First-principles data

Within r2SCAN+rVV10, La<sub>6</sub>Ge<sub>3</sub>I<sub>5</sub> [C2/m] is found to have an unscreened Drude plasma frequency ħω_p of 1.76 eV, a lowest principal unscreened plasma frequency of 0.69 eV, an energy of the lowest plasmon mode of 0.61 eV, an interband absorption edge of 0.66 eV, a width of the transparent region above the plasmon frequency of 0.04 eV and a total solar absorptance of an opaque surface of 72 %.
Within r2SCAN, ZnPdY [Cmcm] is found to have a plasma energy ħω_p of 4.67 eV, a √⟨v_F²⟩ of 5.62 ×10⁵ m/s, a ρ<sub>0</sub> × λ of 14.2 ×10⁻¹⁶ Ω m², a ħω_p,min of 4.03 eV, a largest principal plasma frequency of 5.60 eV and a resistivity–mean free path product along the best axis of 11.3 ×10⁻¹⁶ Ω m².